Computed values

crystal, symmetry, case, theory, electronic density of states near the Fermi level (within about 0.2 eV) [states/eV per atom]
YB2C (010) surface, "Pbam, orthorhombic", d_slab = 10.2 Å, HSE06 hybrid DFT, 0.181
Au3Sn2Ge2, C2/m, -, MGGAC, 0.316